monoclinic NiBiAc2O6 (space group No. 12) by r²SCAN+U => magnetisation 0.091 T, spin polarisation at Fermi level -62 %